First-principles data

formula  symmetry  system  functional  formation enthalpy [eV/atom]
Co7PdSi8 (cobalt palladium silicide)  #2  ISPIN = 1  r2SCAN  -0.4
ZnBeGe2N4  Pc  -  r2SCAN  -0.5
Pb7HfSn8Te16 (lead hafnium tin telluride)  #12  -  r²SCAN+rVV10  -0.4
LaRhC2 (lanthanum rhodium carbide)  #76  -  r2SCAN  -0.5